We ran r2SCAN on CeV4B4 in Immm, #71 (remark: the magnetic order is undecided) and found that its net spin moment is 0.00 μB/atom.
We ran PBE on TiFeB in P-62m and found that its net spin moment is 0.00 μB/atom.
We ran r²SCAN+U on MnCrO4 in Pc, #7 and found that its net spin moment is 0.83 μB/atom. When Mn0.5Cr0.5O2 (alloy, orthorhombically distorted rutile, CaCl2 type, Pnnm) is measured, the saturation moment per atom is 0.107 μB.
When LiCu5O8 in I-4m2, #119 is calculated with r2SCAN, the net spin moment is 0.00 μB/atom.
We ran PBE on HB2O2 in Fdd2, #43 and found that its net spin moment is 0.00 μB/atom.
We ran r²SCAN+U on MnPdF4 in Cmmm, #65 and found that its net spin moment is 0.50 μB/atom.
When KLa(CO3)2 in I-42d, #122 is calculated with r2SCAN, the net spin moment is 0.00 μB/atom.
We ran r2SCAN on YbMg2B6 in P6/mmm, #191 and found that its net spin moment is 0.02 μB/atom.
When Y3Pt3BiSb2 in I-4m2, #119 is calculated with PBE, the net spin moment is 0.00 μB/atom.
When RbMoBr6 in R-3m is calculated with r²SCAN+rVV10, the net spin moment is 0.12 μB/atom.
We ran r²SCAN+rVV10 on Sr2Sn(Se4)(OH)6·6H2O in P-1, #2 and found that its net spin moment is 0.00 μB/atom.
When Ni7Rh4H4 in I4/mmm, #139 is calculated with r2SCAN (remark: the magnetic order is undecided), the net spin moment is 0.44 μB/atom.